Simulation summary

Compound; System; Method; TS distance between the Ge and Si atoms that become bonded [Å]; TS distance between the Ge and Cl atoms that become bonded [Å]; d(Si–Cl) at the TS (bond cleaved) [Å]; Lower bound on the imaginary frequency of the transition state [cm^-1]
Cl-covered Si(001)-2×1; reaction GeH2(g) + Cl* → GeH2Cl* (insertion in a surface bond) at a surface Si atom, 2.36 nm² cell; r2SCAN+rVV10; 2.82; 2.50; 2.18; 39